First-principles data

DFT-r2SCAN run on titanium(IV) oxide(010) surface (Pnma), film thickness 7.5 Å (remark: doubtful: it includes the strain energy of another functional's geometry) finished: surface energy per unit area = 0.50 J/m2; vs experiment: TiO2 (rutile, P42/mnm): mean surface energy 2.2 J/m² (anhydrous surface)